HSE06 gives the (0 1 0) Hf<sub>3</sub>NbCN<sub>2</sub> surface (Imm2, #44) (6.8 Å thick) a work function φ of 2.9 eV.